Calculated properties

Rb2WI2Br4 (I4/mmm)
functional: r2SCAN+U+rVV10
Br 4p PDOS per atom integrated over occupied states: 5.4
centre of gravity of the occupied Br 4p states with respect to the top of the valence band: -2.06 eV

Rb₂TcI₄Cl₂ (C2/m)
functional: r2SCAN+rVV10
Cl 3p PDOS per atom integrated over occupied states: 5.5
centre of gravity of the occupied Cl 3p states with respect to the top of the valence band: -2.78 eV

PbV6O11 (Cc)
functional: r2SCAN+U
O 2p PDOS per atom integrated over occupied states: 5.0
centre of gravity of the occupied O 2p states with respect to the top of the valence band: -4.58 eV

CrIrTe₄ (C2/m)
functional: r2SCAN+rVV10
Te 5p PDOS per atom integrated over occupied states: 4.2
centroid of the occupied Te 5p PDOS (E_F = 0): -3.05 eV

La₆Co₂Rh (P3̄1m)
functional: r2SCAN+rVV10
Rh 4d PDOS per atom integrated over occupied states: 8.3
centroid of the occupied Rh 4d PDOS (E_F = 0): -2.92 eV

Cr3Rh4Ge (I4/mmm)
functional: r²SCAN
Cr 3d PDOS per atom integrated over occupied states: 4.9
centroid of the occupied Cr 3d PDOS (E_F = 0): -1.91 eV
Rh 4d PDOS per atom integrated over occupied states: 8.3
centroid of the occupied Rh 4d PDOS (E_F = 0): -2.79 eV
Ge 4s PDOS per atom integrated over occupied states: 1.4
centroid of the occupied Ge 4s PDOS (E_F = 0): -9.28 eV

Mn4Ni15In (P4/mmm)
functional: r²SCAN
Mn 3d PDOS per atom integrated over occupied states: 5.7
centroid of the occupied Mn 3d PDOS (E_F = 0): -2.51 eV
Ni 3d PDOS per atom integrated over occupied states: 8.8
centroid of the occupied Ni 3d PDOS (E_F = 0): -2.03 eV
In 5s PDOS per atom integrated over occupied states: 1.3
centroid of the occupied In 5s PDOS (E_F = 0): -6.82 eV

Mg₃Rh₂Cu (Cmmm)
functional: r²SCAN
Rh 4d PDOS per atom integrated over occupied states: 8.9
centroid of the occupied Rh 4d PDOS (E_F = 0): -2.04 eV
Cu 3d PDOS per atom integrated over occupied states: 9.8
centroid of the occupied Cu 3d PDOS (E_F = 0): -3.08 eV

CoNb₃Te₈ (P6̄m2)
functional: r2SCAN+rVV10
Co 3d PDOS per atom integrated over occupied states: 8.0
centroid of the occupied Co 3d PDOS (E_F = 0): -1.57 eV
Nb 4d PDOS per atom integrated over occupied states: 4.3
centroid of the occupied Nb 4d PDOS (E_F = 0): -2.35 eV
Te 5s PDOS per atom integrated over occupied states: 1.8
centroid of the occupied Te 5s PDOS (E_F = 0): -11.29 eV

Ag₂PbNpI₈ (P1̄)
functional: r2SCAN+U
Ag 4d PDOS per atom integrated over occupied states: 9.9
centre of gravity of the occupied Ag 4d states with respect to the top of the valence band: -2.72 eV
Pb 6s PDOS per atom integrated over occupied states: 2.0
centre of gravity of the occupied Pb 6s states with respect to the top of the valence band: -7.23 eV
Pb 6p PDOS per atom integrated over occupied states: 1.5
Np 6d PDOS per atom integrated over occupied states: 2.3

RhIr₃Ge₄ (Pm)
functional: r²SCAN
Ge 4p PDOS per atom integrated over occupied states: 2.6
centroid of the occupied Ge 4p PDOS (E_F = 0): -4.11 eV

AgBiSe₂ (R3̄m)
functional: r2SCAN+rVV10
Ag 4d PDOS per atom integrated over occupied states: 9.8
centre of gravity of the occupied Ag 4d states with respect to the top of the valence band: -3.27 eV
Bi 6s PDOS per atom integrated over occupied states: 2.0
centre of gravity of the occupied Bi 6s states with respect to the top of the valence band: -9.95 eV
Bi 6p PDOS per atom integrated over occupied states: 2.3
Se 4p PDOS per atom integrated over occupied states: 4.7

KTlAgBr5 (C2/c)
functional: r2SCAN+rVV10
K 3p PDOS per atom integrated over occupied states: 6.0
centre of gravity of the occupied K 3p states with respect to the top of the valence band: -13.32 eV
Tl 6s PDOS per atom integrated over occupied states: 1.2
centre of gravity of the occupied Tl 6s states with respect to the top of the valence band: -7.05 eV
Tl 6p PDOS per atom integrated over occupied states: 1.4
Ag 4d PDOS per atom integrated over occupied states: 9.9

BaPd₂In₃ (Cmcm)
functional: r²SCAN
In 5p PDOS per atom integrated over occupied states: 2.3
centroid of the occupied In 5p PDOS (E_F = 0): -2.74 eV

Ba₈Sr₂Au (C2/m)
functional: r²SCAN
Ba 5p PDOS per atom integrated over occupied states: 6.0
centroid of the occupied Ba 5p PDOS (E_F = 0): -14.72 eV
Au 5d PDOS per atom integrated over occupied states: 9.8
centroid of the occupied Au 5d PDOS (E_F = 0): -4.97 eV

HgAlICl₄ (C2/m)
functional: r2SCAN+rVV10
Hg 5d PDOS per atom integrated over occupied states: 10
centre of gravity of the occupied Hg 5d states with respect to the top of the valence band: -5.75 eV
Al 3p PDOS per atom integrated over occupied states: 1.4
I 5p PDOS per atom integrated over occupied states: 5.3
centre of gravity of the occupied I 5p states with respect to the top of the valence band: -0.92 eV
Cl 3p PDOS per atom integrated over occupied states: 5.5

EuLuPd2 (P4/mmm)
functional: r²SCAN
Eu 5d PDOS per atom integrated over occupied states: 1.6
centroid of the occupied Eu 5d PDOS (E_F = 0): -2.23 eV
Eu 4f PDOS per atom integrated over occupied states: 6.8
centroid of the occupied Eu 4f PDOS (E_F = 0): -0.37 eV
Lu 5d PDOS per atom integrated over occupied states: 1.9
centroid of the occupied Lu 5d PDOS (E_F = 0): -2.78 eV

Sr3Zn2In4 (C2/m)
functional: r²SCAN
Zn 3d PDOS per atom integrated over occupied states: 10
centroid of the occupied Zn 3d PDOS (E_F = 0): -7.24 eV
In 5s PDOS per atom integrated over occupied states: 1.5
centroid of the occupied In 5s PDOS (E_F = 0): -5.44 eV
In 5p PDOS per atom integrated over occupied states: 2.9
centroid of the occupied In 5p PDOS (E_F = 0): -1.74 eV

Mg₆NiCrO₈ (P4/mmm)
functional: r2SCAN+U
Ni 3d PDOS per atom integrated over occupied states: 8.3
centre of gravity of the occupied Ni 3d states with respect to the top of the valence band: -4.79 eV
Cr 3d PDOS per atom integrated over occupied states: 4.5
centre of gravity of the occupied Cr 3d states with respect to the top of the valence band: -2.93 eV
O 2p PDOS per atom integrated over occupied states: 5.4
centre of gravity of the occupied O 2p states with respect to the top of the valence band: -5.66 eV

SrMgAl₄ (P6/mmm)
functional: r²SCAN
Al 3p PDOS per atom integrated over occupied states: 2.5
centroid of the occupied Al 3p PDOS (E_F = 0): -2.81 eV

NbPd₆Ga (P4/mmm)
functional: r²SCAN
Ga 4p PDOS per atom integrated over occupied states: 2.0
centroid of the occupied Ga 4p PDOS (E_F = 0): -4.18 eV

Cd₂Sn₂Sb₃As (C2)
functional: r2SCAN+rVV10
Cd 4d PDOS per atom integrated over occupied states: 10
centroid of the occupied Cd 4d PDOS (E_F = 0): -8.86 eV
Sn 5s PDOS per atom integrated over occupied states: 1.4
centroid of the occupied Sn 5s PDOS (E_F = 0): -8.07 eV
Sn 5p PDOS per atom integrated over occupied states: 2.3
Sb 5s PDOS per atom integrated over occupied states: 1.7

TbAlTeO₆ (P312)
functional: r²SCAN
Te 5p PDOS per atom integrated over occupied states: 1.3
centre of gravity of the occupied Te 5p states with respect to the top of the valence band: -4.96 eV
O 2p PDOS per atom integrated over occupied states: 5.0
centre of gravity of the occupied O 2p states with respect to the top of the valence band: -2.08 eV

Ce₃ReN₆ (Cmc2₁)
functional: r²SCAN
Ce 5d PDOS per atom integrated over occupied states: 1.5
centroid of the occupied Ce 5d PDOS (E_F = 0): -3.77 eV
Ce 4f PDOS per atom integrated over occupied states: 1.0
centroid of the occupied Ce 4f PDOS (E_F = 0): -1.71 eV
Re 5d PDOS per atom integrated over occupied states: 4.2
centroid of the occupied Re 5d PDOS (E_F = 0): -6.02 eV

Tl₂Cd₃PuF₁₂ (R3̄m)
functional: r2SCAN+U
Tl 6s PDOS per atom integrated over occupied states: 1.9
centre of gravity of the occupied Tl 6s states with respect to the top of the valence band: -2.66 eV
Tl 6p PDOS per atom integrated over occupied states: 0.4
centre of gravity of the occupied Tl 6p states with respect to the top of the valence band: -2.41 eV
Cd 4d PDOS per atom integrated over occupied states: 9.9
centre of gravity of the occupied Cd 4d states with respect to the top of the valence band: -5.42 eV

BaSrPd₂Ga₂ (P3̄m1)
functional: r²SCAN
Ba 5p PDOS per atom integrated over occupied states: 5.9
centroid of the occupied Ba 5p PDOS (E_F = 0): -13.85 eV
Pd 4d PDOS per atom integrated over occupied states: 9.4
centroid of the occupied Pd 4d PDOS (E_F = 0): -3.16 eV
Ga 4s PDOS per atom integrated over occupied states: 1.5
centroid of the occupied Ga 4s PDOS (E_F = 0): -6.27 eV

C₁₇H₂₂N₂O₂ (P1)
functional: r2SCAN+rVV10
C 2p PDOS per atom integrated over occupied states: 2.8
centre of gravity of the occupied C 2p states with respect to the top of the valence band: -4.72 eV
H 1s PDOS per atom integrated over occupied states: 0.7
centre of gravity of the occupied H 1s states with respect to the top of the valence band: -5.74 eV
O 2p PDOS per atom integrated over occupied states: 4.8
centre of gravity of the occupied O 2p states with respect to the top of the valence band: -2.77 eV

C18H26N4O12Zn (P-1)
functional: r2SCAN+rVV10
C 2p PDOS per atom integrated over occupied states: 2.6
centre of gravity of the occupied C 2p states with respect to the top of the valence band: -5.37 eV
O 2p PDOS per atom integrated over occupied states: 4.8
centre of gravity of the occupied O 2p states with respect to the top of the valence band: -3.25 eV

Pd₆CuAl₅ (Immm)
functional: r²SCAN
Pd 4d PDOS per atom integrated over occupied states: 9.4
centroid of the occupied Pd 4d PDOS (E_F = 0): -3.97 eV
Cu 3d PDOS per atom integrated over occupied states: 9.8
centroid of the occupied Cu 3d PDOS (E_F = 0): -2.52 eV
Al 3p PDOS per atom integrated over occupied states: 2.2
centroid of the occupied Al 3p PDOS (E_F = 0): -4.24 eV

ZrFeP (Pnma)
functional: r²SCAN
Zr 4d PDOS per atom integrated over occupied states: 3.3
centroid of the occupied Zr 4d PDOS (E_F = 0): -2.95 eV
Fe 3d PDOS per atom integrated over occupied states: 6.8
centroid of the occupied Fe 3d PDOS (E_F = 0): -2.74 eV
P 3p PDOS per atom integrated over occupied states: 3.8
centroid of the occupied P 3p PDOS (E_F = 0): -4.97 eV

La₂Pd₄AuZn₃ (P4̄m2)
functional: r²SCAN
La 5d PDOS per atom integrated over occupied states: 2.1
centroid of the occupied La 5d PDOS (E_F = 0): -2.60 eV
La 4f PDOS per atom integrated over occupied states: 0.2
centroid of the occupied La 4f PDOS (E_F = 0): -2.09 eV
Pd 4d PDOS per atom integrated over occupied states: 9.4
centroid of the occupied Pd 4d PDOS (E_F = 0): -3.13 eV

CoAlW₂O₈ (P1̄)
functional: r2SCAN+U
O 2p PDOS per atom integrated over occupied states: 5.0
centre of gravity of the occupied O 2p states with respect to the top of the valence band: -4.99 eV